DFT results

Within rev-vdW-DF2, ZnGeS2 (P4mm, No. 99) (lattice parameters set to ZnSnS2 values) is found to have a mean distance to the closest neighbouring atom of 2.468 Å and a mean distance between the germanium site and the 4 closest atoms of 2.639 Å.